| Formula | Symmetry | Case | Functional | Remark | Substitution energy [eV] |
|---|---|---|---|---|---|
| A15 Cr3Ir | - | Ag_Ir center, 1 of 8 replaced | rMS-RPBEl | - | 2.7 |
| CsCl-type CoSi | Pm-3m | Al substituting for Co, 1 in 16 | SevenNet-0 (machine-learned potential) | - | 2.2 |
| MgSn3 | I4/mmm, no. 139 | Bi_Sn center (site 2 of 2), 1 of 24 replaced | MACE-MPA-0 (machine-learned potential) | - | 0.0 |
| Y2Co4GaGe3 | P-4m2 | In substituting for Ga, 1 in 4 | GGA-PBEsol | - | 1.1 |
| dicalcium stannate | Pbam, no. 55 | As_O center (4-fold site), 1 of 16 replaced | GGA-PBEsol | - | 6.4 |
| AgCNS | Pnnm | Ge substituting for N, 1 in 8 | r2SCAN meta-GGA | - | 3.1 |
| wolframite-type magnesium wolframate | P2/c, no. 13 | Er_W center, 1 of 4 replaced | GGA-PBEsol | - | 4.2 |
| Ca2ZnTeO6 | R3, no. 146 | Sb_Ca center (site 1 of 2), 1 of 6 replaced | HSE06 hybrid DFT | doubtful: it includes the strain energy of another functional's geometry | 6.6 |